## hexagonal Nb$_{3}$CoAl$_{3}$Ge$_{2}$ in P$\bar{6}$2m
DFT-r2SCAN results
average DOS within approximately ±0.2 eV of the Fermi level: 0.387 states/eV per atom

## tetragonal TiMo$_{5}$Si$_{4}$ in P4/mmm
DFT-PBEsol results
remark: without LO-TO splitting
highest phonon wavenumber at q = 0 (without LO–TO splitting): 342 cm-1

## rhombohedral CaMgSe$_{2}$ in R$\bar{3}$m
WC results
hole effective mass (harmonic mean over directions): 0.388 m0

## tetragonal HfZrIn in P4/nmm, -3.6% biaxial strain in the (110) plane, other dimensions held
BEEF-vdW results
computed E$_{gap}$: 0.00 eV

## CuAlTe2 in I-42d
HISS results
computed min. direct gap: 2.616 eV
measured: band gap = 2.06 eV (approximate)

## rhombohedral Ta$_{2}$W$_{3}$Mn in R$\bar{3}$m
DFT-r2SCAN results
mean atomic volume: 16.5 Å³/atom

## trigonal LaHfNbO$_{6}$ in P$\bar{3}$1c, -1% biaxial strain in the (0001) plane
r2SCAN+D3(BJ)-ATM results
computed min. direct gap: 4.347 eV

## tetragonal LaMgSi in I4$_{1}$md
PET-OMAD-S (machine-learned potential) results
elastic modulus C$_{44}$: 30.25 GPa
Poisson's ratio from the Hill-averaged bulk and shear moduli: 0.235
polycrystalline longitudinal elastic wave velocity v$_{l}$: 5.123 km/s
S-wave velocity of the polycrystalline material: 3.016 km/s
Debye temperature derived from elastic moduli: 342.9 K

## tetragonal Au$_{2}$Cu$_{3}$ in I4/mmm, at 6 GPa
optB88-vdW results
average DOS within approximately ±0.2 eV of the Fermi level: 0.283 states/eV per atom

## Ag3PdCu2Sn2 in Amm2
DFT-HSE06 results
computed E$_{gap}$: 0.00 eV

## triclinic VWMo$_{2}$S$_{6}$Se$_{2}$ in P1
DFT (LDA) results
remark: doubtful: it includes the strain energy of another functional's geometry
ΔH$_{mix}$ relative to WMoS$_{3}$Se (Cm) and VMoS$_{3}$Se (Cm): -1.174 meV/atom

## cubic CrMnCoSi in F$\bar{4}$3m
PBEsol+DMFT results
max. long-lived d moment (PM state): 2.338 Bohr magnetons
maximum instantaneous local moment of a d shell: 2.791 Bohr magnetons

## GeN2 in Pa-3, on the lattice of SiN2
DFT-PBEsol results
remark: without LO-TO splitting
highest phonon wavenumber at q = 0 (without LO–TO splitting): 1167 cm-1

## orthorhombic SiTe$_{2}$ in Ibam, +1.5% biaxial strain in the (001) plane
vdW-DF-cx results
lowest ω$_{opt}$(Γ) (< 0 if imaginary): 51.19 cm-1

## PtCo3Al4 in P4/mmm
PET-OMat-S (machine-learned potential) results
formation energy from the elements: -0.68 eV atom⁻¹

## monoclinic WAs$_{2}$ in C2/m, +0.5% biaxial strain in the (001) plane
CHGNet 0.3.0 (machine-learned potential) results
elastic strain energy: 0.348 meV/atom
mean in-plane normal stress in the tension-positive convention: 0.660 GPa